Calculated properties

We ran r2SCAN+rVV10 on the reaction MoCl5 → MoCl4* + Cl* at a full inhibitor layer of (dimethylamino)trimethylsilane (bound by SiMe3(NMe2) → SiC5H14N* + ½ H2; 1.9 per nm²) on bare Cu(110) slab (1.08 nm² cell) (remark: an unconfirmed saddle; the inhibitors move aside, over an unknown barrier) and found that its net Bader charge of the reacting Mo atom at the TS is 1.31 e and its net Bader charge of the reacting Cl atom at the TS is -0.57 e.
When the reaction Mo(NMe2)3* + H2 → MoH(NMe2)2* + HNMe2 on amorphous TiO2 with 4.1 OH per nm², carrying the product of O-H* + Mo(NMe2)4 → O-Mo(NMe2)3* + HNMe2 (1.46 nm² cell) is calculated with r2SCAN+rVV10 (remark: one patch of a glass that a learned potential made; the precursor's own reaction is doubtful), the net Bader charge of the reacting Mo atom at the TS is 2.00 e and the net Bader charge of the reacting N atom at the TS is -1.14 e.
When the reaction [C6H6N]* + Si(OH)(OtBu)3 → OH* + [C6H6N]Si(OtBu)3* (Si(OH)(OtBu)3 = tris(tert-butoxy)(hydroxy)silane) at a full inhibitor layer of aniline (bound by aniline → C6H6N* + ½ H2; 2.6 per nm²) on bare Mo(110) (1.54 nm² cell) is calculated with r2SCAN+rVV10, the net Bader charge of the reacting Mo atom at the TS is 0.29 e, the net Bader charge of the reacting N atom at the TS is -1.39 e, the net Bader charge of the reacting Si atom at the TS is 3.25 e and the net Bader charge of the reacting O atom at the TS is -1.25 e.
We ran r2SCAN+rVV10 on the reaction MoOF3* + H2 → MoHOF2* + HF on a-Al₂O₃ (7.2 OH/nm²) bearing O-MoOF₃* from O-H* + MoOF₄ → O-MoOF₃* + HF (1.11 nm² cell) (remark: one patch of a glass that a learned potential made; the slab has a lower form) and found that its net Bader charge of the reacting Mo atom at the TS is 2.81 e and its net Bader charge of the reacting F atom at the TS is -0.72 e.
When the reaction Mo(NtBu)2(NMe2)* + H2 → MoH(NtBu)(NHtBu)(NMe2)* on hydroxylated monoclinic ZrO2(-111), with 4.5 bridging OH per nm², carrying the product of O-H* + Mo(NtBu)2(NMe2)2 → O-Mo(NtBu)2(NMe2)* + HNMe2 (1.33 nm² cell) is calculated with r2SCAN+rVV10, the net Bader charge of the reacting Mo atom at the TS is 2.28 e and the net Bader charge of the reacting N atom at the TS is -1.14 e.
We ran r2SCAN+rVV10 on the reaction MoF5* + H2 → MoHF4* + HF on TiN(111) with a full O overlayer on the next-layer N sites, a third of it H-terminated, carrying O-MoF₅* from MoF₆ + O-H* → O-MoF₅* + HF (0.93 nm² cell) and found that its net Bader charge of the reacting Mo atom at the TS is 2.65 e and its net Bader charge of the reacting F atom at the TS is -0.64 e.
When the reaction MoOCl3* + H2 → MoHOCl2* + HCl on native W oxide modelled as amorphous WO₃ at an OH density of 4.1 nm⁻², after the reaction O-H* + MoOCl₄ → O-MoOCl₃* + HCl (1.46 nm² cell) is calculated with r2SCAN+rVV10 (remark: one patch of a glass that a learned potential made; the precursor's own reaction is doubtful; the reference surface relaxed to a lower form), the net Bader charge of the reacting Mo atom at the TS is 2.44 e and the net Bader charge of the reacting Cl atom at the TS is -0.36 e.
We ran r2SCAN+rVV10 on the reaction Hf(MeCp)2Me2 → C14H19Hf* + H* (by C-H scission; Hf(MeCp)2Me2 = dimethylbis(methylcyclopentadienyl)hafnium) on amorphous MoO3 with 4.1 OH per nm² (a model of molybdenum's native oxide) (1.46 nm² cell) (remark: an unconfirmed saddle; one patch of a glass that a learned potential made) and found that its net Bader charge of the reacting Mo atom at the TS is 2.52 e, its net Bader charge of the reacting O atom at the TS is -1.03 e, its net Bader charge of the reacting C atom at the TS is -0.89 e and its net Bader charge of the reacting H atom at the TS is 0.54 e.
When the reaction Hf(NMe2)4 → Hf(NMe2)3* + NMe2* (Hf(NMe2)4 = tetrakis(dimethylamido)hafnium) on bare β-Mo2N(001) (1.44 nm² cell) is calculated with r2SCAN+rVV10 (remark: its electronic state is in doubt; r2SCAN+rVV10's magnetism here may be an artefact; the saddle may be that of another motion; the slab has a lower form), the net Bader charge of the reacting Mo atom at the TS is 1.00 e, the net Bader charge of the reacting Hf atom at the TS is 1.98 e and the net Bader charge of the reacting N atom at the TS is -1.17 e.
When the reaction Mo(NMe2)3* + H2 → MoH(NMe2)2* + HNMe2 on AlN(0001), with NH2 on three in four of the top Al atoms and NH3 on the rest, carrying the product of N-H* + Mo(NMe2)4 → N-Mo(NMe2)3* + HNMe2 (1.00 nm² cell) is calculated with r2SCAN+rVV10 (remark: the polar slab has an unscreened field; the precursor's own reaction is doubtful; the reference surface relaxed to a lower form), the net Bader charge of the reacting Mo atom at the TS is 2.01 e and the net Bader charge of the reacting N atom at the TS is -1.13 e.